Computed values

| crystal | case | functional | remark | result |
|---|---|---|---|---|
| restructured clean m-HfO2(001) after adsorption of 17.1 HF molecules per nm² | 1.05 nm² cell | r2SCAN+rVV10 | a rebuilt layer, which a real surface needn't reach | mean Bader charge before the modification (surface Hf bonded to 3 F of the added atoms) 2.66 e; mean Bader charge after the modification (surface Hf bonded to 3 F of the added atoms) 2.81 e; mean length of the intact back bonds to O before the modification (surface Hf bonded to 3 F of the added atoms) 2.151 Å; mean length of the intact back bonds to O after the modification (surface Hf bonded to 3 F of the added atoms) 2.130 Å |
| H adsorbed on clean W(110), coverage 7.1 nm⁻² | 0.85 nm² cell | r2SCAN+rVV10 | - | mean Bader charge before the modification (surface W bonded to 1 H of the added atoms) -0.07 e; mean Bader charge after the modification (surface W bonded to 1 H of the added atoms) 0.11 e; mean length of the intact back bonds to W before the modification (surface W bonded to 1 H of the added atoms) 2.717 Å; mean length of the intact back bonds to W after the modification (surface W bonded to 1 H of the added atoms) 2.718 Å |
| initially clean monoclinic ZrO2(-111) with 1.5 HCl per nm² adsorbed | 1.33 nm² cell | r2SCAN+rVV10 | - | mean Bader charge before the modification (surface Zr bonded to 1 Cl of the added atoms) 2.65 e; mean Bader charge after the modification (surface Zr bonded to 1 Cl of the added atoms) 2.65 e; mean length of the intact back bonds to O before the modification (surface Zr bonded to 1 Cl of the added atoms) 2.115 Å; mean length of the intact back bonds to O after the modification (surface Zr bonded to 1 Cl of the added atoms) 2.166 Å |
| H-covered AlN(10-10) at a coverage of 19.4 H atoms/nm², starting from the clean surface | 0.93 nm² cell | r2SCAN+rVV10 | a rebuilt layer, which a real surface needn't reach | mean Bader charge before the modification (lifted surface N bonded to 2 H of the added atoms) -2.42 e; mean Bader charge after the modification (lifted surface N bonded to 2 H of the added atoms) -1.51 e; mean length of the intact back bonds to Al before the modification (lifted surface N bonded to 2 H of the added atoms) 1.760 Å; mean length of the intact back bonds to Al after the modification (lifted surface N bonded to 2 H of the added atoms) 1.874 Å |
| O adsorbed on clean Al(111), coverage 3.6 nm⁻² | 0.83 nm² cell | r2SCAN+rVV10 | - | mean Bader charge before the modification (surface Al bonded to 1 O of the added atoms) 0.01 e; mean Bader charge after the modification (surface Al bonded to 1 O of the added atoms) 0.68 e; mean length of the intact back bonds to Al before the modification (surface Al bonded to 1 O of the added atoms) 2.833 Å; mean length of the intact back bonds to Al after the modification (surface Al bonded to 1 O of the added atoms) 2.835 Å |
| initially bare rutile TiO2(110), after replacing 2.6 O per nm² by 2 Br each | 1.15 nm² cell | r2SCAN+rVV10 | a rebuilt layer, which a real surface needn't reach; sensitive to the slab's thickness | mean Bader charge before the modification (surface Ti bonded to 1 Br of the added atoms) 2.33 e; mean Bader charge after the modification (surface Ti bonded to 1 Br of the added atoms) 2.27 e; mean length of the intact back bonds to O before the modification (surface Ti bonded to 1 Br of the added atoms) 1.973 Å; mean length of the intact back bonds to O after the modification (surface Ti bonded to 1 Br of the added atoms) 1.968 Å |
| S adsorbed on clean Ir(111), coverage 5.2 nm⁻² | 0.76 nm² cell | r2SCAN+rVV10 | - | mean Bader charge before the modification (surface Ir bonded to 1 S of the added atoms) -0.07 e; mean Bader charge after the modification (surface Ir bonded to 1 S of the added atoms) 0.07 e; mean length of the intact back bonds to Ir before the modification (surface Ir bonded to 1 S of the added atoms) 2.699 Å; mean length of the intact back bonds to Ir after the modification (surface Ir bonded to 1 S of the added atoms) 2.708 Å |
| β-Si3N4(0001) with 6.0 F and 6.0 NH per nm², after adsorbing 5.3 HF per nm² | 1.50 nm² cell | r2SCAN+rVV10 | a rebuilt layer, which a real surface needn't reach | mean Bader charge before the modification (surface Si bonded to 1 F of the added atoms) 3.22 e; mean Bader charge after the modification (surface Si bonded to 1 F of the added atoms) 3.26 e; mean length of the intact back bonds to N before the modification (surface Si bonded to 1 F of the added atoms) 1.737 Å; mean length of the intact back bonds to N after the modification (surface Si bonded to 1 F of the added atoms) 1.718 Å |
| initially bare amorphous InGaZnO4, after adsorbing 3.4 HBr per nm² | 1.16 nm² cell | r2SCAN+rVV10 | a rebuilt layer, which a real surface needn't reach; one patch of a glass that a learned potential made | mean Bader charge before the modification (surface In bonded to 1 Br of the added atoms) 1.84 e; mean Bader charge after the modification (surface In bonded to 1 Br of the added atoms) 1.88 e; mean length of the intact back bonds to O before the modification (surface In bonded to 1 Br of the added atoms) 2.086 Å; mean length of the intact back bonds to O after the modification (surface In bonded to 1 Br of the added atoms) 2.136 Å |
| initially bare InP(110), after adsorbing 0.7 HCl per nm² | 1.47 nm² cell | r2SCAN+rVV10 | - | mean Bader charge before the modification (surface P bonded to 1 H of the added atoms) -0.82 e; mean Bader charge after the modification (surface P bonded to 1 H of the added atoms) -0.15 e; mean length of the intact back bonds to In before the modification (surface P bonded to 1 H of the added atoms) 2.528 Å; mean length of the intact back bonds to In after the modification (surface P bonded to 1 H of the added atoms) 2.580 Å |
| initially bare (100)-oriented MgO after a surface uptake of 8.5 × 10¹⁴ HBr/cm² | 1.41 nm² cell | r2SCAN+rVV10 | a rebuilt layer, which a real surface needn't reach | mean Bader charge before the modification (lifted surface Mg bonded to 4 Br of the added atoms) 1.74 e; mean Bader charge after the modification (lifted surface Mg bonded to 4 Br of the added atoms) 1.70 e |
| (0001) surface of GaN, three quarters of its topmost gallium atoms capped by OH and the remainder by H2O, after exchanging 8.6 OH per square nanometer for fluorine | 1.05 nm² cell | r2SCAN+rVV10 | the polar slab has an unscreened field; the starting surface has a lower form | mean Bader charge before the modification (surface Ga bonded to 1 F of the added atoms) 1.74 e; mean Bader charge after the modification (surface Ga bonded to 1 F of the added atoms) 1.79 e; mean length of the intact back bonds to N before the modification (surface Ga bonded to 1 F of the added atoms) 1.941 Å; mean length of the intact back bonds to N after the modification (surface Ga bonded to 1 F of the added atoms) 1.942 Å |
| 4H-SiC(0001), with one H on each top Si atom, after adsorbing 3.1 HF per nm² | 0.98 nm² cell | r2SCAN+rVV10 | a rebuilt layer, which a real surface needn't reach; on the hexagonally stacked one of this polytype's two terraces | mean Bader charge before the modification (surface Si bonded to 1 F of the added atoms) 2.87 e; mean Bader charge after the modification (surface Si bonded to 1 F of the added atoms) 3.05 e; mean length of the intact back bonds to C before the modification (surface Si bonded to 1 F of the added atoms) 1.879 Å; mean length of the intact back bonds to C after the modification (surface Si bonded to 1 F of the added atoms) 1.855 Å |
| Cl adsorbed on clean Pt(111), coverage 11.2 nm⁻² | 0.80 nm² cell | r2SCAN+rVV10 | a rebuilt layer, which a real surface needn't reach; r2SCAN+rVV10's magnetism here may be an artefact | mean Bader charge before the modification (surface Pt bonded to 1 Cl of the added atoms) -0.05 e; mean Bader charge after the modification (surface Pt bonded to 1 Cl of the added atoms) 0.16 e; mean length of the intact back bonds to Pt before the modification (surface Pt bonded to 1 Cl of the added atoms) 2.783 Å; mean length of the intact back bonds to Pt after the modification (surface Pt bonded to 1 Cl of the added atoms) 2.774 Å |
| reconstructed hydroxylated hexagonal La2O3(0001) (OH-terminated) with 7.5 OH/nm² replaced by Cl | 1.20 nm² cell | r2SCAN+rVV10 | a rebuilt layer, which a real surface needn't reach | mean Bader charge before the modification (surface La bonded to 3 Cl of the added atoms) 2.15 e; mean Bader charge after the modification (surface La bonded to 3 Cl of the added atoms) 2.09 e; mean length of the intact back bonds to O before the modification (surface La bonded to 3 Cl of the added atoms) 2.481 Å; mean length of the intact back bonds to O after the modification (surface La bonded to 3 Cl of the added atoms) 2.522 Å |
| surface of amorphous Al2O3, initially clean, with HCl adsorbed at an areal density of 0.9 nm⁻² | 1.11 nm² cell | r2SCAN+rVV10 | a rebuilt layer, which a real surface needn't reach; one patch of a glass that a learned potential made | mean Bader charge before the modification (surface O bonded to 1 H of the added atoms) -1.68 e; mean Bader charge after the modification (surface O bonded to 1 H of the added atoms) -1.48 e; mean length of the intact back bonds to Al before the modification (surface O bonded to 1 H of the added atoms) 1.719 Å; mean length of the intact back bonds to Al after the modification (surface O bonded to 1 H of the added atoms) 1.856 Å |
| Si0.5Ge0.5(100)-(2×1), with one Cl on each dimer atom, after replacing 1.6 Cl per nm² by F | 1.23 nm² cell | r2SCAN+rVV10 | one random arrangement of the alloy | mean Bader charge before the modification (surface Si bonded to 1 F of the added atoms) 0.89 e; mean Bader charge after the modification (surface Si bonded to 1 F of the added atoms) 1.04 e; mean length of the intact back bonds to Ge, Si before the modification (surface Si bonded to 1 F of the added atoms) 2.395 Å; mean length of the intact back bonds to Ge, Si after the modification (surface Si bonded to 1 F of the added atoms) 2.394 Å |
| hydroxylated bixbyite In2O3(111), with 3.4 bridging OH per nm², after adsorbing 0.6 HCl per nm² | 1.78 nm² cell | r2SCAN+rVV10 | a rebuilt layer, which a real surface needn't reach | mean Bader charge before the modification (surface O bonded to 1 H of the added atoms) -1.25 e; mean Bader charge after the modification (surface O bonded to 1 H of the added atoms) -1.23 e |
| initially clean Si(100)-p(2×2) with buckled dimers after adsorption of 1.7 Cl atoms per nm² | 1.18 nm² cell | r2SCAN+rVV10 | - | mean Bader charge before the modification (surface Si bonded to 1 Cl of the added atoms) -0.01 e; mean Bader charge after the modification (surface Si bonded to 1 Cl of the added atoms) 0.70 e; mean length of the intact back bonds to Si before the modification (surface Si bonded to 1 Cl of the added atoms) 2.352 Å; mean length of the intact back bonds to Si after the modification (surface Si bonded to 1 Cl of the added atoms) 2.377 Å |
| hydroxylated rutile SnO2(110), with 4.7 terminal OH and 4.7 bridging OH per nm², after adsorbing 4.7 HF per nm² | 1.29 nm² cell | r2SCAN+rVV10 | sensitive to the slab's thickness | mean Bader charge before the modification (surface O bonded to 1 H of the added atoms) -1.24 e; mean Bader charge after the modification (surface O bonded to 1 H of the added atoms) -1.23 e |
| MoS2 monolayer with an F adatom density of 2.9 nm⁻² | 1.40 nm² cell | r2SCAN+rVV10 | a rebuilt layer, which a real surface needn't reach; its electronic state is in doubt | mean Bader charge before the modification (surface Mo bonded to 1 F of the added atoms) 1.33 e; mean Bader charge after the modification (surface Mo bonded to 1 F of the added atoms) 1.51 e; mean length of the intact back bonds to S before the modification (surface Mo bonded to 1 F of the added atoms) 2.403 Å; mean length of the intact back bonds to S after the modification (surface Mo bonded to 1 F of the added atoms) 2.387 Å |
| reconstructed clean β-Ga2O3(010) surface after adsorption of 0.7 HCl molecules per nm² | 1.37 nm² cell | r2SCAN+rVV10 | a rebuilt layer, which a real surface needn't reach | mean Bader charge before the modification (surface O bonded to 1 H of the added atoms) -1.32 e; mean Bader charge after the modification (surface O bonded to 1 H of the added atoms) -1.32 e; mean length of the intact back bonds to Ga before the modification (surface O bonded to 1 H of the added atoms) 1.848 Å; mean length of the intact back bonds to Ga after the modification (surface O bonded to 1 H of the added atoms) 1.874 Å |
| α-cristobalite SiO2(101) with 4.9 single silanols per nm², after adsorbing 4.9 HF per nm² | 1.63 nm² cell | r2SCAN+rVV10 | - | mean Bader charge before the modification (lifted surface O bonded to 1 H of the added atoms) -1.45 e; mean Bader charge after the modification (lifted surface O bonded to 1 H of the added atoms) -1.22 e |
| clean C(100)-(2×1) surface of diamond, with symmetric dimers, after uptake of 23.7 F atoms/nm² | 1.01 nm² cell | r2SCAN+rVV10 | a rebuilt layer, which a real surface needn't reach; r2SCAN+rVV10's magnetism here may be an artefact | mean Bader charge before the modification (lifted surface C bonded to 2 F of the added atoms) -0.04 e; mean Bader charge after the modification (lifted surface C bonded to 2 F of the added atoms) 1.36 e |
| initially clean Ge(100)-p(2×2) with buckled dimers after adsorption of 3.1 N atoms per nm² | 1.28 nm² cell | r2SCAN+rVV10 | a rebuilt layer, which a real surface needn't reach | mean Bader charge before the modification (lifted surface Ge bonded to 2 N of the added atoms) 0.03 e; mean Bader charge after the modification (lifted surface Ge bonded to 2 N of the added atoms) 1.04 e |
| F adsorbed on clean Cu(111), coverage 9.1 nm⁻² | 0.66 nm² cell | r2SCAN+rVV10 | - | mean Bader charge before the modification (surface Cu bonded to 1 F of the added atoms) -0.03 e; mean Bader charge after the modification (surface Cu bonded to 1 F of the added atoms) 0.25 e; mean length of the intact back bonds to Cu before the modification (surface Cu bonded to 1 F of the added atoms) 2.513 Å; mean length of the intact back bonds to Cu after the modification (surface Cu bonded to 1 F of the added atoms) 2.501 Å |
| I-covered NiAl(110) at a coverage of 4.3 I atoms/nm², starting from the clean surface | 0.92 nm² cell | r2SCAN+rVV10 | - | mean Bader charge before the modification (surface Ni bonded to 1 I of the added atoms) -1.81 e; mean Bader charge after the modification (surface Ni bonded to 1 I of the added atoms) -1.61 e; mean length of the intact back bonds to Al before the modification (surface Ni bonded to 1 I of the added atoms) 2.448 Å; mean length of the intact back bonds to Al after the modification (surface Ni bonded to 1 I of the added atoms) 2.461 Å |
| O adsorbed on clean Ru(10-10), coverage 26.2 nm⁻² | 0.92 nm² cell | r2SCAN+rVV10 | a rebuilt layer, which a real surface needn't reach; r2SCAN+rVV10's magnetism here may be an artefact | mean Bader charge before the modification (lifted surface Ru bonded to 5 O of the added atoms) -0.04 e; mean Bader charge after the modification (lifted surface Ru bonded to 5 O of the added atoms) 1.72 e; mean length of the intact back bonds to Ru before the modification (lifted surface Ru bonded to 5 O of the added atoms) 2.608 Å; mean length of the intact back bonds to Ru after the modification (lifted surface Ru bonded to 5 O of the added atoms) 3.105 Å |
| initially clean w-ZnO(10-10) after exchanging 8.9 O per nm² for 2 F each | 1.34 nm² cell | r2SCAN+rVV10 | - | mean Bader charge before the modification (surface Zn bonded to 1 F of the added atoms) 1.28 e; mean Bader charge after the modification (surface Zn bonded to 1 F of the added atoms) 1.33 e; mean length of the intact back bonds to O before the modification (surface Zn bonded to 1 F of the added atoms) 1.953 Å; mean length of the intact back bonds to O after the modification (surface Zn bonded to 1 F of the added atoms) 1.945 Å |